SrZnOTe (space group P63mc) | MACE-MPA-0 (machine-learned potential) | wavenumber of the lowest-lying optical phonon at the Brillouin zone centre (negative if imaginary): 33.66 1/cm
C4Br2F6Te (space group C2/c, monoclinic) | rVV10 | wavenumber of the lowest-lying optical phonon at the Brillouin zone centre (negative if imaginary): 23.01 1/cm
layered LiCrO2, uniaxial strain ε = -0.8% along [0001] | MACE-MPA-0 (machine-learned potential) (remark: not the ground state) | wavenumber of the lowest-lying optical phonon at the Brillouin zone centre (negative if imaginary): 158.4 1/cm
C4H2N2O4 (space group P2_1/c, monoclinic) | SevenNet-0+D3(BJ) (machine-learned potential) (remark: doubtful: it relaxed to a cell whose proportions differ from the given one's by over 8%) | wavenumber of the lowest-lying optical phonon at the Brillouin zone centre (negative if imaginary): 52.88 1/cm
VCu3 (space group P63/mmc) | MACE-MPA-0 (machine-learned potential) (remark: not the ground state) | wavenumber of the lowest-lying optical phonon at the Brillouin zone centre (negative if imaginary): 73.93 1/cm
C3S8 (space group P-1), at 3 GPa | MACE-MPA-0+D3(BJ) (machine-learned potential) | wavenumber of the lowest-lying optical phonon at the Brillouin zone centre (negative if imaginary): 47.97 1/cm
C12H10N2Te2 (space group P1, triclinic), pressurized to 3 GPa | PET-OMAD-S+D3(BJ) (machine-learned potential) | wavenumber of the lowest-lying optical phonon at the Brillouin zone centre (negative if imaginary): 54.78 1/cm
PbSnZn2Te4 (space group P3m1, trigonal) | PET-MAD-S 1.6 (machine-learned potential) | wavenumber of the lowest-lying optical phonon at the Brillouin zone centre (negative if imaginary): -33.45 1/cm
PdCo3B2 (space group Fmm2, orthorhombic) | PET-OMat-S (machine-learned potential) | wavenumber of the lowest-lying optical phonon at the Brillouin zone centre (negative if imaginary): -60.71 1/cm
Ta3W4 (space group I4/mmm) | PET-OMat-S (machine-learned potential) | wavenumber of the lowest-lying optical phonon at the Brillouin zone centre (negative if imaginary): 63.32 1/cm
MgCd3Zr4Bi4 (space group Amm2, orthorhombic) | PET-OMat-S (machine-learned potential) | wavenumber of the lowest-lying optical phonon at the Brillouin zone centre (negative if imaginary): 43.55 1/cm
Ti2IrSi2 (space group P4/mbm) | SevenNet-0 (machine-learned potential) | wavenumber of the lowest-lying optical phonon at the Brillouin zone centre (negative if imaginary): 43.26 1/cm
Sr2P2O2Se3 (space group C2/m, monoclinic) | MACE-MPA-0 (machine-learned potential) | wavenumber of the lowest-lying optical phonon at the Brillouin zone centre (negative if imaginary): -128.1 1/cm
C5H4N2Se2 (space group P21/m) | rVV10 | wavenumber of the lowest-lying optical phonon at the Brillouin zone centre (negative if imaginary): -42.23 1/cm
HfZr2Pd4Ge2Si2 (space group Immm) | PET-OMat-S (machine-learned potential) | wavenumber of the lowest-lying optical phonon at the Brillouin zone centre (negative if imaginary): 63.65 1/cm
CaAgSb (space group P-6m2, hexagonal) | PET-MAD-S 1.6 (machine-learned potential) | wavenumber of the lowest-lying optical phonon at the Brillouin zone centre (negative if imaginary): -27.21 1/cm